According to HISS, a vacancy of As in zinc-blende AlAs (space group F-43m) (net spin 0 μB at charge +3 and 1 μB at charge +2) (remark: one charge is never the lowest (negative U)) has a mass-weighted displacement ΔQ between the charge states (+3/+2) of 3.40 amu^½ Å and a largest displacement of an atom between the charge states (+3/+2) of 0.31 Å.
According to DD-PBE0 on HSE06 geometries, Si on B's site next to a vacancy of B in BN (space group F-43m) (charge -1, spin 1/2, about Cs symmetry, nucleus: N with 3 B at 1.47 to 1.48 Å, 2.8 Å from the atom with the most spin, mean of 2 alike) has an isotropic ¹⁴N hyperfine coupling a of 5.35 MHz, an axial ¹⁴N hyperfine coupling b (A∥ = a + 2b) of 2.37 MHz, a quadrupole coupling eQVzz/h of ¹⁴N of -3.04 MHz and a net spin on the atom (in its Voronoi cell) of 0.040 electrons.
At the transition-state theory on rev-vdW-DF2 with r²SCAN+rVV10's prefactor level, a single Ti adatom on clean TaC(100) (remark: the same calculation in r2SCAN+rVV10 missed its lab check on barriers; functionals disagree on its spin) shows a rate per path of hopping in the easiest direction (25 °C) of 4.9e+09 s⁻¹, a rate per path of hopping in the easiest direction (100 °C) of 1.6e+10 s⁻¹ and a rate per path of hopping in the easiest direction (250 °C) of 6.3e+10 s⁻¹.
According to r²SCAN+rVV10, SiMe3(OMe) adsorbed on bare monoclinic HfO2(-111) (coverage 0.76 × 10¹⁴ cm⁻², molecular state) has a shortest bond from adsorbate O to surface Hf of 2.33 Å, a largest change in Si-O bond length on adsorption of 0.047 Å, a largest change in C-O bond length on adsorption of 0.038 Å and a largest change in Si-C bond length on adsorption of -0.017 Å.
According to r²SCAN+rVV10, a C atom (in a molecule with no bond to the surface; bonded to H and 2 C; one of 2 alike) of intact adsorbed Ni(acac)2 on (101) surface of α-cristobalite SiO2 with a single-silanol density of 4.9 nm⁻² (areal coverage of 0.61 per square nanometer) has a bond length C-H of 1.08 Å, a bond length C-C of 1.39 Å and a height above the adsorbate-free surface's top heavy atom of 2.0 Å.
At the r2SCAN meta-GGA level, a Zn atom (bonded to 4 O; 3.11 Å from the defect) at interstitial H (charge -1; as H on metal; nearest metals Zn at 1.6 Å, In at 2.6 Å, Zn at 2.7 Å, Ga at 3.1 Å and Zn at 3.1 Å) in amorphous In-Ga-Zn oxide (In:Ga:Zn = 5:1:6) (remark: not checked against measurements; a learned potential made the glass; usually not the lowest form at this charge; includes a lasting rearrangement of the glass; without the cell's charged background, about 0.2 eV higher per unit of positive charge; with the core hole its sign may differ) shows an initial-state Zn 1s binding-energy shift (relative to its element's mean in the defect-free film) of 0.17 eV and an initial-state Zn 1s binding-energy shift (relative to the same atom without the defect) of 0.45 eV.
According to HISS, interstitial O atom in the vicinity of the a-Al2O3/a-InGa3Zn2O8 interface (0.8 Å into the amorphous InGa3Zn2O8 from interface 1, bonded to 1 O + 1 Zn at charge +1, bonded to 1 Al + 1 Ga + 1 Zn at charge -2, Fermi level at the VBM of amorphous InGa3Zn2O8, against O2 molecules) (remark: one site in one model; includes a wider rearrangement of the stack; the defect moves or rebonds away from this site; its depth differs with its charge; not checked against measurements) has a formation energy (charge -1) of 4.18 eV.
According to DD-r²SCAN, interstitial W in sapphire (aluminium oxide) (spin magnetic moments of 1 and 0 μB in charge states +5 and +4, respectively) (remark: one charge is never the lowest (negative U); the same atoms are lower as another defect; it has rearranged away from the named sites; a lower electronic state was found; an unsure charge correction; one vibration describes it poorly; such values missed their lab check) has a Huang Rhys factor (charge +5, from the geometry of charge +4) of 43, an effective phonon energy (charge +5, along the +5/+4 configuration coordinate) of 43 meV, a Huang Rhys factor (charge +4, from the geometry of charge +5) of 31, an effective phonon energy (charge +4, along the +5/+4 configuration coordinate) of 47 meV, an emission width at 0 K (electron capture at charge +5) of 0.53 eV and an emission width at 0 K (hole capture at charge +4) of 0.61 eV.